Simulation summary

| Compound | Space group | Case | Method | Result |
|---|---|---|---|---|
| PbZnSe2 | Cm | - | GGA-PBEsol | lowest Γ-point phonon frequency excluding acoustic modes (imaginary reported as negative) 30.37 cm⁻¹; orientationally averaged electronic relative permittivity εr,∞ 9.257; n∞ (orientational average) 3.042 |
| InPS | #11 | - | r²SCAN | lowest Γ-point phonon frequency excluding acoustic modes (imaginary reported as negative) 40.80 cm⁻¹ |
| CaLiBi | I4/mmm | - | r²SCAN | lowest Γ-point phonon frequency excluding acoustic modes (imaginary reported as negative) 49.15 cm⁻¹ |
| MoTa2VC2 | Pm | - | PET-OMAD-S (machine-learned potential) | lowest Γ-point phonon frequency excluding acoustic modes (imaginary reported as negative) 126.8 cm⁻¹ |
| AuInTe₂ | #122 | - | optB88-vdW | lowest Γ-point phonon frequency excluding acoustic modes (imaginary reported as negative) 11.47 cm⁻¹ |
| Rb₂NaCaF₆ | #225 | at 6 GPa | optB88-vdW | lowest Γ-point phonon frequency excluding acoustic modes (imaginary reported as negative) -85.75 cm⁻¹ |
| MgZr₃ | #187 | - | EAM (force field) | lowest Γ-point phonon frequency excluding acoustic modes (imaginary reported as negative) 59.99 cm⁻¹ |
| InAlPSb | #160 | - | r²SCAN | lowest Γ-point phonon frequency excluding acoustic modes (imaginary reported as negative) 36.42 cm⁻¹ |
| AuGe | #194 | - | GGA-PBEsol | lowest Γ-point phonon frequency excluding acoustic modes (imaginary reported as negative) 42.39 cm⁻¹; basal-plane resistivity due to electron-phonon scattering at 300 K 20.40 μΩ-cm; e-ph resistivity at 300 K (I ∥ c) 26.33 μΩ-cm; λ 0.963; mean free path of electrons at 300 K 4.775 nm |
| Mg3Zn2Se2Te3 | R3m | - | PET-OMat-S (machine-learned potential) | lowest Γ-point phonon frequency excluding acoustic modes (imaginary reported as negative) 27.77 cm⁻¹ |
| VMnAl₂ | #216 | -3% uniaxial strain along [110] | HSE | lowest Γ-point phonon frequency excluding acoustic modes (imaginary reported as negative) 172.1 cm⁻¹ |
| BaSrTiS₄ | #11 | - | MACE-MPA-0 (machine-learned potential) | lowest Γ-point phonon frequency excluding acoustic modes (imaginary reported as negative) -45.28 cm⁻¹ |